With r2SCAN, we obtain for an O atom (bonded to 2 In, 1 Ga and 1 Zn; 2.66 Å from the defect) at interstitial H (charge +1; as a hydroxyl; nearest metals Zn at 2.4 Å, Zn at 2.4 Å, In at 2.6 Å, Zn at 2.7 Å and In at 2.9 Å) in amorphous InGaZnO4 (cooled at 3 K/ps) (remark: not checked against measurements; a learned potential made the glass; without the cell's charged background, about 0.2 eV higher per unit of positive charge; with the core hole its sign may differ) an initial-state O 1s binding-energy shift (relative to its element's mean in the defect-free film) of 0.12 eV and an initial-state O 1s binding-energy shift (relative to the same atom without the defect) of -0.05 eV.
Calculations on an O atom (bonded to 2 Ga and 1 Zn; 3.00 Å from the defect) at an O vacancy (charge 0; the missing O was bonded to 1 Ga and 3 Zn; nearest metals Zn at 2.1 Å, Zn at 2.1 Å, Zn at 2.5 Å, Ga at 2.6 Å and Ga at 3.1 Å) in amorphous In-Ga-Zn oxide (In:Ga:Zn = 1:3:6) with r2SCAN (remark: not checked against measurements; a learned potential made the glass; with the core hole its sign may differ) yield an initial-state O 1s binding-energy shift (relative to its element's mean in the defect-free film) of 0.47 eV and an initial-state O 1s binding-energy shift (relative to the same atom without the defect) of 0.10 eV.
With r2SCAN, we obtain for an O atom (bonded to 3 Ga; 2.89 Å from the defect) at an O vacancy holding one H (charge -1; as H on metal; the missing O was bonded to 1 In and 2 Ga; nearest metals Ga at 1.9 Å, In at 2.0 Å, Ga at 2.4 Å, Ga at 3.4 Å and Ga at 3.6 Å) in amorphous In-Ga oxide (In:Ga = 1:5) (remark: not checked against measurements; a learned potential made the glass; metals trap two of the electrons, and in HSE06 such forms are almost never as stable as charge +1; without the cell's charged background, about 0.2 eV higher per unit of positive charge; with the core hole its sign may differ) an initial-state O 1s binding-energy shift (relative to its element's mean in the defect-free film) of -0.03 eV and an initial-state O 1s binding-energy shift (relative to the same atom without the defect) of 0.21 eV.
Calculations on an O atom (bonded to 1 In, 1 Ga and 1 Zn; 3.34 Å from the defect) (the lower in shift of 2 such) at an O vacancy holding one H (charge -1; as H on metal; the missing O was bonded to 2 In and 2 Zn; nearest metals In at 2.1 Å, Zn at 2.2 Å, Zn at 2.3 Å, In at 2.4 Å and In at 2.8 Å) in amorphous mixed oxide of indium, gallium and zinc in the atomic proportions 4:2:3 with r2SCAN (remark: not checked against measurements; a learned potential made the glass; it may ionize in a larger cell; metals trap two of the electrons, and in HSE06 such forms are almost never as stable as charge +1; without the cell's charged background, about 0.2 eV higher per unit of positive charge; with the core hole its sign may differ) yield an initial-state O 1s binding-energy shift (relative to its element's mean in the defect-free film) of -0.35 eV and an initial-state O 1s binding-energy shift (relative to the same atom without the defect) of 0.04 eV.
Calculations on an O atom (bonded to 3 In and 1 Zn; 3.18 Å from the defect) at interstitial H (charge -1; as a hydroxyl; nearest metals In at 2.3 Å, In at 2.7 Å, Zn at 2.8 Å, In at 2.8 Å and Zn at 3.0 Å) in In-Zn-O in the amorphous phase (In:Zn at. ratio 1:1) with r2SCAN (remark: not checked against measurements; a learned potential made the glass; it may ionize in a larger cell; metals trap two of the electrons, and in HSE06 such forms are almost never as stable as charge +1; includes a lasting rearrangement of the glass; without the cell's charged background, about 0.2 eV higher per unit of positive charge; with the core hole its sign may differ) yield an initial-state O 1s binding-energy shift (relative to its element's mean in the defect-free film) of 0.08 eV and an initial-state O 1s binding-energy shift (relative to the same atom without the defect) of 0.14 eV.
Calculations on an O atom (neighbours In at 2.08 Å (which has 5 O), Ga at 2.11 Å (5 O), In at 2.18 Å (5 O), In at 2.25 Å (6 O)) in amorphous mixed oxide of indium, gallium and zinc in the atomic proportions 2:1:2 (quenched, defect-free, sample ID 3) with r2SCAN (remark: not checked against measurements; a learned potential made the glass) yield an initial-state O 1s binding-energy shift (relative to its element's mean in the defect-free film) of -0.01 eV.
Calculations on an O atom (bonded to 1 In and 3 Zn; 3.40 Å from the defect) at interstitial H (charge -1; as H on metal; nearest metals In at 1.8 Å, In at 2.1 Å, Zn at 2.3 Å, In at 3.2 Å and In at 3.3 Å) in amorphous mixed oxide of indium, gallium and zinc in the atomic proportions 5:1:3 with r2SCAN (remark: not checked against measurements; a learned potential made the glass; usually not the lowest form at this charge; includes a lasting rearrangement of the glass; without the cell's charged background, about 0.2 eV higher per unit of positive charge; with the core hole its sign may differ) yield an initial-state O 1s binding-energy shift (relative to its element's mean in the defect-free film) of -0.10 eV and an initial-state O 1s binding-energy shift (relative to the same atom without the defect) of -0.08 eV.
Calculations on an O atom (neighbours Ga at 1.86 Å (which has 5 O), Zn at 1.88 Å (4 O), In at 2.20 Å (5 O); 3.08 Å from the defect) at an O vacancy (charge 0; the missing O was bonded to 3 In; nearest metals In at 1.8 Å, In at 2.0 Å, In at 2.6 Å, Ga at 3.4 Å and Ga at 4.0 Å) in amorphous In-Ga-Zn oxide (In:Ga:Zn = 1:2:1) with r2SCAN (remark: not checked against measurements; a learned potential made the glass; includes a lasting rearrangement of the glass; with the core hole its sign may differ) yield an initial-state O 1s binding-energy shift (relative to its element's mean in the defect-free film) of -0.92 eV and an initial-state O 1s binding-energy shift (relative to the same atom without the defect) of -0.63 eV.